DFT results

Within r2SCAN with HSE06 band edges, a Pt-on-Zr substitution (Pt_Zr) in ferroelectric orthorhombic ZrO₂ (at the chemical-potential limit giving the lowest formation energy, Δμ(Pt) = 0 eV, Δμ(Zr) = -8.99 eV (elemental references)) (remark: not checked against measurements) is found to have an energy of formation for net charge +2 with the electron chemical potential at the VBM of -0.38 eV, an energy of formation for net charge +1 with the electron chemical potential at the VBM of 0.28 eV, an energy of formation for net charge 0 with the electron chemical potential at the VBM of 1.50 eV, an energy of formation for net charge -1 with the electron chemical potential at the VBM of 4.35 eV, an energy of formation for net charge -2 with the electron chemical potential at the VBM of 7.40 eV and an energy of formation for net charge -3 with the electron chemical potential at the VBM of 11.86 eV.

Within HSE06, interstitial Cl in MgO (Fm-3m) (with the pure elements as reservoirs) (remark: a lower state may be missing; not checked against measurements) is found to have an energy of formation for net charge -1 with the electron chemical potential at the VBM of 12.63 eV.

Within r2SCAN with HSE06 band edges, O in an interstitial position (Oᵢ) in zinc-blende Ge₀.₅Si₀.₅ (dopant-favourable growth limit, μ_O − μ_O(elemental) = -4.53 eV) (remark: a lower state may be missing; not checked against measurements) is found to have an energy of formation for net charge 0 with the electron chemical potential at the VBM of 2.55 eV, an energy of formation for net charge -2 with the electron chemical potential at the VBM of 5.70 eV and a formation energy with the Fermi level at midgap of 2.55 eV.

A Nb-on-Hf substitution (Nb_Hf) in ferroelectric orthorhombic HfO₂ (at the chemical-potential limit giving the lowest formation energy, Δμ(Nb) = -0.73 eV, Δμ(Hf) = -3.7 eV (elemental references)) was studied in r2SCAN with HSE06 band edges (remark: not checked against measurements), where its energy of formation for net charge +1 with the electron chemical potential at the VBM equals -3.39 eV, its energy of formation for net charge 0 with the electron chemical potential at the VBM equals 0.51 eV, its energy of formation for net charge -1 with the electron chemical potential at the VBM equals 4.84 eV, its energy of formation for net charge -2 with the electron chemical potential at the VBM equals 10.40 eV, its energy of formation for net charge -3 with the electron chemical potential at the VBM equals 15.60 eV and its energy of formation for net charge -4 with the electron chemical potential at the VBM equals 21.00 eV.

Co in an interstitial position (Coᵢ) in alpha-Ga₂O₃ (dopant-favourable growth limit, μ_Co − μ_Co(elemental) = 0 eV) was studied in r2SCAN with HSE06 band edges (remark: a lower state may be missing; not checked against measurements), where its energy of formation for net charge +2 with the electron chemical potential at the VBM equals -3.48 eV and its energy of formation for net charge +1 with the electron chemical potential at the VBM equals -0.12 eV.

Within r2SCAN+rVV10 with HSE06 band edges, a C-on-Se substitution (C_Se) in As₂Se₃ (C2/m, #12) (at the 4i position with 3 As nearest neighbours, average bond length 2.64 Å, under the growth conditions giving the lowest formation energy, Δμ(C) = 0 eV, Δμ(Se) = -0.2 eV vs. the elemental references) (remark: a lower state may be missing; not checked against measurements) is found to have an energy of formation for net charge -2 with the electron chemical potential at the VBM of 4.23 eV and a formation energy with the Fermi level at midgap of 3.17 eV.

A Rh-on-Ti substitution (Rh_Ti) in tetragonal perovskite BaTiO₃ (at the chemical-potential limit giving the lowest formation energy, Δμ(Rh) = -0.9 eV, Δμ(Ti) = -8.58 eV (elemental references)) was studied in r2SCAN with HSE06 band edges (remark: the perfect host is probably unstable at 0 K; a lower state may be missing; not checked against measurements), where its energy of formation for net charge +3 with the electron chemical potential at the VBM equals -1.56 eV.

Interstitial Cl in ferroelectric LiTaO3 (R3c) (in the growth that favours it most, with chemical potentials relative to the elements of -1.2 eV for Cl) was studied in r2SCAN with HSE06 band edges (remark: a lower state may be missing; not checked against measurements), where its energy of formation for net charge 0 with the electron chemical potential at the VBM equals 5.85 eV, its energy of formation for net charge -1 with the electron chemical potential at the VBM equals 8.06 eV and its formation energy with the Fermi level at midgap equals 5.34 eV.

Within HSE06, an As-on-S substitution (As_S) in cubic CdS (F4̄3m, #216) (chemical potentials referenced to the elemental phases) (remark: an unsure finite-size correction; not checked against measurements) is found to have an energy of formation for net charge +5 with the electron chemical potential at the VBM of 1.18 eV.

Fe in an interstitial position (Feᵢ) in GeAsSe (Pnna, #52) (dopant-favourable growth limit, μ_Fe − μ_Fe(elemental) = -0.28 eV) was studied in r2SCAN+rVV10 with HSE06 band edges (remark: a lower state may be missing; the defect may not keep this charge in a larger cell; not checked against measurements), where its energy of formation for net charge -4 with the electron chemical potential at the VBM equals 11.74 eV.

Within r2SCAN with HSE06 band edges, a Si-on-Al substitution (Si_Al) in YAG (Y₃Al₅O₁₂) (Wyckoff 24d, CN = 4 (O), d_avg = 1.77 Å, optimal growth conditions for incorporation, μ_Si = μ_Si(element) + (0 eV), μ_Al = μ_Al(element) + (-1.36 eV)) (remark: not checked against measurements) is found to have an energy of formation for net charge +1 with the electron chemical potential at the VBM of -4.53 eV and a formation energy with the Fermi level at midgap of -1.41 eV.

Within HSE06, As in an interstitial position (Asᵢ) in c-BN (chemical potentials referenced to the elemental phases) (remark: a lower state may be missing; the guest may have taken a host atom's site; not checked against measurements) is found to have an energy of formation for net charge +3 with the electron chemical potential at the VBM of 11.53 eV.

Li in an interstitial position (Liᵢ) in alpha-As₂Te₃ (dopant-favourable growth limit, μ_Li − μ_Li(elemental) = -1.76 eV) was studied in r2SCAN+rVV10 with HSE06 band edges + a hydrogenic model with r2SCAN's band mass (remark: a lower state may be missing; not checked against measurements), where its energy of formation for net charge 0 with the electron chemical potential at the VBM equals 0.92 eV.

Within r2SCAN with HSE06 band edges, C in an interstitial position (Cᵢ) in C-type Y₂O₃ (dopant-favourable growth limit, μ_C − μ_C(elemental) = 0 eV) (remark: a lower state may be missing; an unsure finite-size correction; not checked against measurements) is found to have an energy of formation for net charge +4 with the electron chemical potential at the VBM of -5.84 eV.

A P-on-Ge substitution (P_Ge) in ordered Ge₀.₂₅Si₀.₇₅ (P4̄m2, #115) (ordered alloy, at the chemical-potential limit that minimizes the defect formation energy, μ_P = -0.36 eV and μ_Ge = 0 eV referenced to the elements) was studied in r2SCAN with HSE06 band edges (remark: not checked against measurements), where its energy of formation for net charge +1 with the electron chemical potential at the VBM equals -0.19 eV and its formation energy with the Fermi level at midgap equals 0.27 eV.

A Pd-on-Ga substitution (Pd_Ga) in wurtzite GaN (P6₃mc, #186) (at the chemical-potential limit giving the lowest formation energy, Δμ(Pd) = -1.05 eV, Δμ(Ga) = -0.27 eV (elemental references)) was studied in r2SCAN with HSE06 band edges (remark: not checked against measurements), where its energy of formation for net charge +2 with the electron chemical potential at the VBM equals 4.83 eV, its energy of formation for net charge +1 with the electron chemical potential at the VBM equals 5.20 eV, its energy of formation for net charge 0 with the electron chemical potential at the VBM equals 6.00 eV, its energy of formation for net charge -1 with the electron chemical potential at the VBM equals 8.27 eV, its energy of formation for net charge -2 with the electron chemical potential at the VBM equals 11.35 eV and its formation energy with the Fermi level at midgap equals 6.00 eV.

Within r2SCAN with HSE06 band edges, a N-on-O substitution (N_O) in B-Ta₂O₅ (C2/c, #15) (at the 8f Wyckoff position with 2 Ta nearest neighbors averaging 1.92 Å, under the most favorable growth conditions for the defect, Δμ_N = -1.03 eV and Δμ_O = -3.55 eV with respect to the pure elements) (remark: not checked against measurements) is found to have an energy of formation for net charge +4 with the electron chemical potential at the VBM of -4.62 eV, an energy of formation for net charge +2 with the electron chemical potential at the VBM of -1.35 eV, an energy of formation for net charge 0 with the electron chemical potential at the VBM of 2.79 eV and an energy of formation for net charge -1 with the electron chemical potential at the VBM of 4.74 eV.

Within r2SCAN with HSE06 band edges, a Se-on-As substitution (Se_As) in cubic AlAs (at the chemical-potential limit giving the lowest formation energy, Δμ(Se) = -1.68 eV, Δμ(As) = -1.25 eV (elemental references)) (remark: not checked against measurements) is found to have an energy of formation for net charge +1 with the electron chemical potential at the VBM of -0.98 eV, an energy of formation for net charge -1 with the electron chemical potential at the VBM of 3.50 eV and a formation energy with the Fermi level at midgap of 0.06 eV.

Within r2SCAN+rVV10 with HSE06 band edges, interstitial Si in zinc-blende InP (F-43m) (in the growth that favours it most, with chemical potentials relative to the elements of 0 eV for Si) (remark: a lower state may be missing; not checked against measurements) is found to have an energy of formation for net charge +2 with the electron chemical potential at the VBM of 1.47 eV, an energy of formation for net charge -2 with the electron chemical potential at the VBM of 7.35 eV and a formation energy with the Fermi level at midgap of 2.88 eV.

Mg in an interstitial position (Mgᵢ) in inverse spinel Zn₂SnO₄ (P4₁22, #91) (dopant-favourable growth limit, μ_Mg − μ_Mg(elemental) = -3.24 eV) was studied in r2SCAN with HSE06 band edges + a hydrogenic model with r2SCAN's band mass (remark: a lower state may be missing; not checked against measurements), where its energy of formation for net charge +1 with the electron chemical potential at the VBM equals -0.20 eV and its energy of formation for net charge 0 with the electron chemical potential at the VBM equals 3.04 eV.

Within r2SCAN with HSE06 band edges, Ga on Be's site in wurtzite BeO (P63mc) (in the growth that favours it most, with chemical potentials relative to the elements of -0.17 eV for Ga and -2.59 eV for Be) (remark: an unsure finite-size correction; not checked against measurements) is found to have an energy of formation for net charge -3 with the electron chemical potential at the VBM of 29.03 eV, an energy of formation for net charge -4 with the electron chemical potential at the VBM of 38.99 eV and an energy of formation for net charge -5 with the electron chemical potential at the VBM of 48.95 eV.

Interstitial Li in 2H-WS2 (P63/mmc) (in the growth that favours it most, with chemical potentials relative to the elements of -1.58 eV for Li) was studied in r2SCAN+rVV10 with HSE06 band edges + a hydrogenic model with r2SCAN's band mass (remark: a lower state may be missing; not checked against measurements), where its energy of formation for net charge 0 with the electron chemical potential at the VBM equals 1.41 eV.

Within r2SCAN with HSE06 band edges, a Cu-on-Al substitution (Cu_Al) in α-AlF₃ (R3̄c, #167) (at the chemical-potential limit giving the lowest formation energy, Δμ(Cu) = -3.33 eV, Δμ(Al) = -12.17 eV (elemental references)) (remark: not checked against measurements) is found to have an energy of formation for net charge 0 with the electron chemical potential at the VBM of 0.39 eV, an energy of formation for net charge -1 with the electron chemical potential at the VBM of 4.96 eV and a formation energy with the Fermi level at midgap of -0.29 eV.

Within r2SCAN with HSE06 band edges, As in an interstitial position (Asᵢ) in ZnInGaO₄ (R3m, #160) (dopant-favourable growth limit, μ_As − μ_As(elemental) = 0 eV) (remark: a lower state may be missing; not checked against measurements) is found to have an energy of formation for net charge +2 with the electron chemical potential at the VBM of -0.20 eV and an energy of formation for net charge +1 with the electron chemical potential at the VBM of 1.95 eV.

Si on O's site in hexagonal La2O3 (P-3m1) (on the 2d site with 4 La + 3 O neighbours at a mean 2.60 Å, in the growth that favours it most, with chemical potentials relative to the elements of -0.56 eV for Si and -5.42 eV for O) was studied in r2SCAN with HSE06 band edges (remark: not checked against measurements), where its energy of formation for net charge +4 with the electron chemical potential at the VBM equals -10.63 eV, its energy of formation for net charge +3 with the electron chemical potential at the VBM equals -6.43 eV, its energy of formation for net charge +2 with the electron chemical potential at the VBM equals -3.05 eV, its energy of formation for net charge +1 with the electron chemical potential at the VBM equals 1.04 eV, its energy of formation for net charge 0 with the electron chemical potential at the VBM equals 4.33 eV and its energy of formation for net charge -1 with the electron chemical potential at the VBM equals 8.65 eV.

A Mg-on-Te substitution (Mg_Te) in alpha-TeO₂ (P4₁2₁2, #92) (at the chemical-potential limit giving the lowest formation energy, Δμ(Mg) = -5.47 eV, Δμ(Te) = -0.97 eV (elemental references)) was studied in r2SCAN with HSE06 band edges (remark: not checked against measurements), where its energy of formation for net charge 0 with the electron chemical potential at the VBM equals 3.29 eV, its energy of formation for net charge -2 with the electron chemical potential at the VBM equals 5.53 eV and its formation energy with the Fermi level at midgap equals 1.37 eV.

Al in an interstitial position (Alᵢ) in 4H-SiC (dopant-favourable growth limit, μ_Al − μ_Al(elemental) = 0 eV) was studied in r2SCAN with HSE06 band edges (remark: a lower state may be missing; an unsure finite-size correction; not checked against measurements), where its energy of formation for net charge +3 with the electron chemical potential at the VBM equals 1.20 eV and its formation energy with the Fermi level at midgap equals 5.91 eV.

Within r2SCAN with HSE06 band edges, a B-on-Si substitution (B_Si) in α-quartz SiO₂ (at the chemical-potential limit giving the lowest formation energy, Δμ(B) = -4.7 eV, Δμ(Si) = -6.86 eV (elemental references)) (remark: not checked against measurements) is found to have an energy of formation for net charge -1 with the electron chemical potential at the VBM of 4.60 eV and a formation energy with the Fermi level at midgap of 0.70 eV.

Within HSE06, Cu on In's site in In3AlAs4 (P-43m) (an ordered alloy, with the pure elements as reservoirs) (remark: not converged with the cell's size; not checked against measurements) is found to have an energy of formation for net charge 0 with the electron chemical potential at the VBM of 2.43 eV.

As in an interstitial position (Asᵢ) in ordered Hf₀.₅Zr₀.₅O₂ (P2₁, #4) (ordered alloy, under the most favorable growth conditions for the defect, Δμ_As = 0 eV relative to the elemental phase) was studied in r2SCAN with HSE06 band edges (remark: a lower state may be missing; the guest may have taken a host atom's site; not checked against measurements), where its energy of formation for net charge -3 with the electron chemical potential at the VBM equals 18.23 eV.

Cu in an interstitial position (Cuᵢ) in diamond-cubic Ge (Fd3̄m, #227) (dopant-favourable growth limit, μ_Cu − μ_Cu(elemental) = 0 eV) was studied in r2SCAN with HSE06 band edges (remark: an unsure finite-size correction; a lower state may be missing; not checked against measurements), where its energy of formation for net charge +1 with the electron chemical potential at the VBM equals 1.51 eV and its formation energy with the Fermi level at midgap equals 1.89 eV.

An Al-on-Cd substitution (Al_Cd) in cadmoselite (CdSe) (at the chemical-potential limit giving the lowest formation energy, Δμ(Al) = -0.44 eV, Δμ(Cd) = 0 eV (elemental references)) was studied in r2SCAN+rVV10 with HSE06 band edges (remark: not checked against measurements), where its energy of formation for net charge +1 with the electron chemical potential at the VBM equals -1.36 eV and its formation energy with the Fermi level at midgap equals -0.56 eV.